{"compound": "amorphous phase of InGaZnO4 (3 K/ps quench)", "system": "Zn atom (neighbours O at 2.01, 2.02, 2.36 and 2.50 Å; H at 1.53 Å; nearest metal Ga at 2.80 Å; 1.53 Å from the defect) at an O vacancy holding two H (charge 0; as two H on metals; the missing O was bonded to 2 In and 1 Ga; nearest metals Ga at 1.9 Å, In at 2.0 Å, In at 2.5 Å, Zn at 3.1 Å and Ga at 3.4 Å)", "method": "LAK on r2SCAN geometries", "remark": "such values missed their lab check; a learned potential made the glass", "quadrupole coupling C_Q of ⁶⁷Zn [MHz]": -40.8, "field-gradient asymmetry η": 0.51}